## alpha-GeTe (R3m), Au substituting for Ge, 1 in 16
HSE06 hybrid DFT results
calculated widest gap near the Fermi level: 0.760 eV
calculated gap between filled and empty levels: 0.000 eV
experiment: undoped GeTe (R3m): optical gap 0.5 eV

## V₂CdBr₆, vanadium-site titanium in a sheet, 1 out of 10
HSE06 hybrid DFT results
electron affinity: 3.04 eV

## Hf₃RuPd₂, (110) slab, approximately 9 Å thick, with Pt on the outermost Pd sites
r2SCAN meta-GGA results
density of states within about 0.2 eV of the Fermi level: 0.759 states/eV per atom

## Ba₄Mg₅Y, (110) slab, film thickness ~12 Å, plane indexed on the ordered lattice, La replacing the outermost Ba atoms
HSE06 hybrid DFT results
calculated band gap: 0.00 eV